Computed values

Formula; Symmetry; Case; Method; Remark; Result
Co + Cd system (two neutral atoms in free space); -; lowest electronic state found; scalar-relativistic r²SCAN; -; "energy of the next electron configuration found above the lowest (2.2 Å apart) 0.16 eV; energy of the next electron configuration found above the lowest (2.4 Å apart) 0.11 eV"
amorphous gallium-zinc oxide (1:2 Ga:Zn); -; "O vacancy (charge +1; the missing O was bonded to 1 Ga and 3 Zn; nearest metals Zn at 1.6 Å, Zn at 1.9 Å, Zn at 2.2 Å, Ga at 3.2 Å and Zn at 3.2 Å)"; HSE06 on r²SCAN geometries; "not checked against measurements; a learned potential made the glass; this form is never the stable one in HSE06"; "standard deviation of the whole ESR pattern from In, Ga and H hyperfine splittings 2.8 mT; standard deviation of the whole ESR pattern from In, Ga and H hyperfine splittings (without the nucleus that adds most) 0.9 mT; participation ratio of the spin (as a share of a cell of about 160 atoms) 0.055"
amorphous InGaZnO4 (cooled at 270 K/ps); -; "Zn atom (neighbours O at 1.86, 1.88 and 1.89 Å; nearest metal Zn at 3.09 Å; 2.22 Å from the defect) at an O vacancy (charge +2; the missing O was bonded to 1 Ga and 2 Zn; nearest metals Zn at 2.2 Å, Zn at 2.4 Å, Ga at 2.5 Å, Ga at 2.7 Å and Ga at 2.7 Å)"; LAK ΔSCF on r²SCAN geometries; "not checked against measurements; a learned potential made the glass; includes a lasting rearrangement of the glass; without the cell's charged background, about 0.2 eV higher per unit of positive charge"; core-level Zn 2p binding-energy shift (relative to its element's mean in the defect-free film) 0.27 eV
palladium vacancy on the Pd/Si-terminated (11-21) face of Pd2Si in the Fe2P structure; -; top atoms shifted to the lowest form found in the cut's own cell; PBEsol + transition-state theory with r²SCAN vibrations; "the same calculation in r2SCAN missed its lab check on pure metals' adatoms; the vibrations may not be converged with the k-points; the crystal distorts easily, so it may depend on the cell; may be far off, as the crystal is nearly unstable; the path runs obliquely to this direction"; "log10 of the defect's own diffusion coefficient in cm²/s at 300 °C (along [11-2]) -12.9; log10 of the surface mass-transport diffusivity δD in cm³/s at 100 °C (along [11-2], stoichiometric crystal) -35.8; log10 of the surface mass-transport diffusivity δD in cm³/s at 300 °C (along [11-2], stoichiometric crystal) -26.6; log10 of the surface mass-transport diffusivity δD in cm³/s at 400 °C (along [11-2], stoichiometric crystal) -24.1"
baddeleyite-type hafnia; -; selenium substitutional on oxygen, on the O site with 3 Hf neighbours at a mean 2.08 Å, net spin 1 μB at charge +1 and 0 μB at charge 0; DFT-HSE06; "it has rearranged away from the named sites; one charge is never the lowest (negative U); such energies were too low in their lab check"; "vertical emission energy if radiative (electron capture at charge +1) 2.49 eV; vertical photoionization energy (electron release from charge 0) 4.75 eV"
the gas-phase dissociation MoO2F2 → MoOF2 + O; -; -; PBE0-D3(BJ)//ωB97X-D3(BJ); not checked against measurements; bond dissociation energy at 0 K 6.14 eV
cubic yttria; -; erbium substitutional on yttrium, on the 24d site with 6 O neighbours at a mean 2.28 Å; DFT-r2SCAN; "this charge state isn't settled; may be far off, from a poor partition"; "Bader charge of the Er atom (defect charge +2) 2.14 e; Bader charge of the Er atom (defect charge -1) 2.09 e"
an O vacancy in amorphous In-Ga-Zn oxide (In:Ga:Zn = 5:1:3); -; 168-atom sample no. 1; HISS + transition-state theory with r²SCAN prefactors; "a learned potential made the glass; not checked against measurements; a lower path may be missing"; "log10 of the defect's diffusivity in cm²/s (charge +2, at 100 °C) -20.3; log10 of the defect's diffusivity in cm²/s (charge +2, at 200 °C) -16.6; log10 of the defect's diffusivity in cm²/s (charge +2, at 300 °C) -14.2; log10 of the defect's diffusivity in cm²/s (charge +2, at 400 °C) -12.6"
the gas-phase dissociative ionization e⁻ + BCl(OtBu) → BCl⁺ + OtBu + 2 e⁻; -; -; ωB97M-V//ωB97X-D3(BJ); not checked against measurements; thermochemical threshold energy at 0 K 14.05 eV
gas-phase reaction V(NHtBu)4 → V(NH2)(NHtBu)3 + Me2C=CH2; -; -; transition-state theory on r²SCAN-D4//PBE0-D3(BJ); not checked against measurements; "log10 of the high-pressure rate constant in s⁻¹ (200 °C) -16.4; log10 of the high-pressure rate constant in s⁻¹ (300 °C) -11.2; log10 of the high-pressure rate constant in s⁻¹ (400 °C) -7.6"
HfNi3; P63/mmc; r2SCAN structure; LAK; -; "ballistic conductance per area (across the (0001) plane) 0.256 ×10¹⁵ S/m²; ballistic conductance per area (across the (10-10) plane) 0.137 ×10¹⁵ S/m²; ballistic conductance per area (across the (11-20) plane) 0.138 ×10¹⁵ S/m²; ballistic conductance per area (across the (10-11) plane) 0.205 ×10¹⁵ S/m²"
bare Ru(0001); -; "C atom (in C4H11OSi; bonded to 3 H and Si) of reacted SiMe3(OEt) (split into C4H11OSi (on Ru) and CH3 (on Ru)), coverage 0.99 per nm²"; PBEsol ΔSCF on r²SCAN+rVV10 geometries; "its lab check passed, but had no case like this; other products may be lower"; core-level C 1s binding energy (from the Fermi level, calibrated to one measured line) 283.40 eV